Simulation summary

crystal; case; functional; remark; result
LaAlO3 (amorphous); reaction La-O + NH3 → La-NH2 + H-O of one molecule with one La-O bond, at one 2.59 Å bond picked as typical, with the attacked La bonded to 7 O, and the leaving O to 1 Al and 3 La at angles of 92°, 99° and 102° to the bond, at the transition state; r2SCAN+rVV10; "a learned potential made the glass; other bonds change too; a higher saddle may lie on the way"; "imaginary wavenumber with the rest of the glass held still 307 cm-1; distance from the attacked La to the leaving O 2.90 Å; distance from the attacked La to the molecule's N 2.87 Å; distance from the molecule's N to the transferred H 1.46 Å; distance from the leaving O to the transferred H 1.13 Å"
Mo(110) (clean surface); "reaction [C4H4N]* + MoCl5 → Cl* + [C4H4N]MoCl4* at a full inhibitor layer of pyrrole (bound by pyrrole → C4H4N* + ½ H2; 4.6 per nm²), cell footprint 1.54 nm²"; rev-vdW-DF2//r2SCAN+rVV10; not checked against measurements; reaction energy (from the separated reactants to the adsorbed products) -1.32 eV
NH3* on Co/Si-terminated CoSi2(110); 1.21 nm² of surface per periodic cell; r2SCAN+rVV10//rev-vdW-DF2; not checked against measurements; "mean adsorption energy per adsorbate (negative if bound) (0.8 per nm²) -1.14 eV; mean adsorption energy per adsorbate (negative if bound) (3.3 per nm²) -0.95 eV; mean adsorption energy per adsorbate (negative if bound) (4.9 per nm²) -0.78 eV"
low-density amorphous structure of InGaZnO4 at 4.75 grams per cubic centimetre; "Zn atom (bonded to 4 O; 3.33 Å from the defect) at interstitial H (charge -1; as a hydroxyl; nearest metals Ga at 2.4 Å, Zn at 2.6 Å, In at 2.8 Å, Zn at 3.3 Å and Zn at 3.4 Å)"; r2SCAN; "not checked against measurements; a learned potential made the glass; metals trap two of the electrons, and in HSE06 such forms are almost never as stable as charge +1; includes a lasting rearrangement of the glass; without the cell's charged background, about 0.2 eV higher per unit of positive charge; with the core hole its sign may differ"; "initial-state Zn 1s binding-energy shift (relative to its element's mean in the defect-free film) -0.20 eV; initial-state Zn 1s binding-energy shift (relative to the same atom without the defect) -0.04 eV"